Computed values

According to RPBE, In4CuNa (No. 63) (remark: relaxed again to a volume 10% larger than its try's) has an adsorption energy of atomic nitrogen at the GGA-RPBE level of 1.35 eV.